Simulation summary

[DFT-LDA] C12H10Cl2CdN2O4 (P-1, no. 2) (remark: doubtful): m_e* = 5.17 m0
[PBEsol+DMFT] CFeSi (C2/m, no. 12) (remark: not the ground state): highest long-lived on-site d-electron moment in the paramagnetic (PM) phase = 0.367 Bohr magnetons, largest unscreened (instantaneous) d-shell local moment = 1.674 Bohr magnetons, quasiparticle mass enhancement 1/Z = 1.605